formula; symmetry; theory; result
hexagonal La6PtAs2; #189; r2SCAN+rVV10; "resistivity–mean free path product along the worst axis 38.6 ×10⁻¹⁶ Ω m²; current spin polarization 9 %"
orthorhombic Zr6TaIn5; #65; r2SCAN; "Zr 4d partial density of states at the Fermi level per eV per Zr atom 0.86; Ta 5d partial density of states at the Fermi level per eV per Ta atom 0.70; In 5s partial density of states at the Fermi level per eV per In atom 0.021; In 5p partial density of states at the Fermi level per eV per In atom 0.21"
triclinic Pb2V2O5(SeO3)2; #2; r2SCAN shifted to the HSE06 gap; "refractive index n at 27° from [100] (λ = 589 nm) 2.18; principal refractive index at 589 nm (axis inclined 22° to c) 2.30; n (λ = 589 nm, E at 36° to b) 2.37"
orthorhombic Ta5Ga13; #65; r2SCAN; volume per atom 15.7 Å3/atom
YHf2Pt2; I4/mmm; r2SCAN; "ε1 at 633 nm -0.05; ε″(633 nm) 14"
orthorhombic ordered Cu2Te2.5Se0.5; #59; r2SCAN; N(EF) with SOC 0.55 per eV per atom
orthorhombic Y3In4; #71; r2SCAN; magnetic moment per atom 0.14 μB per atom
triclinic CoSn2F6·6H2O; #2; r2SCAN+U+rVV10; magnetic polarization J 0.12 T
tetragonal Y2MnCuC; #123; r2SCAN; magnetic moment per atom 0.00 μB per atom
CrB-type YSi; #63; r2SCAN; electronic DOS at the Fermi energy 0.48 per eV per atom
monoclinic Ca2NiIrO6; #12; r2SCAN+U; "distance between the nearest iridium and oxygen atoms 1.93 Å; distance between the nearest nickel and oxygen atoms 2.03 Å; distance between the nearest calcium and oxygen atoms 2.29 Å"
tetragonal NiPd9Sn2; #123; r2SCAN; volume per atom 15.4 Å3/atom
monoclinic Rh2Zn2Al7; #12; r2SCAN; "bare Drude plasma energy 4.22 eV; lowest of the three principal unscreened plasma energies 3.63 eV; lowest plasmon energy 17.56 eV; solar absorptance αs (opaque) 37 %; visible light transmittance of a 10 nm film 14 %; width of the photon-energy range with hyperbolic dispersion 0.00 eV"
triclinic Sr2CaTi3O9; #1; r2SCAN; "mean Bader charge on strontium atoms 1.62 e; mean Bader charge on calcium atoms 1.63 e; mean Bader charge on titanium atoms 2.33 e; mean Bader charge on oxygen atoms -1.32 e"
orthorhombic Al2O3; #36; r2SCAN; distance between the nearest aluminum and oxygen atoms 1.68 Å
Ca3Cu3Al8; C2/m; r2SCAN; "ε2 at 3 eV excluding the intraband (Drude) term 14; ε2 at 5 eV excluding the intraband (Drude) term 5.0"